Calculated properties

[N12] Sr3AsCl3 in Pm-3m: effective mass of electrons = 0.44 m0
[GGA-PBEsol] MgZn3Se2Te2 in P3m1, under 8 GPa pressure: unit cell dimension a = 3.989 Å, cell length c = 13.48 Å, density ρ = 5.661 g/cm3, average nearest-neighbor distance ⟨d_NN⟩ = 2.436 Å
[PET-OMAD-S (machine-learned potential)] Au5AgZn in P4/mmm: E_form = -0.06 eV/atom
[GW (G₀W₀@PBEsol)] Ca6S5Se in C2/m, uniaxially strained by -3% along [100]: calculated bandgap = 3.73 eV